First-principles data

1. MnPd5Sb in P4/mmm: r2SCAN + SOC orbital moments (spins along c, Mn) 0.016 μB, orbital moments (spins along a, Mn) 0.014 μB
2. LiBa2ReN4 in P21/m, Ba on Li's site, in the growth that favours it most: r2SCAN with HSE06 band edges (remark: further charges may be stable) formation energy with Fermi level at valence band top (charge +1) -1.07 eV, formation energy with Fermi level at valence band top (charge 0) 1.70 eV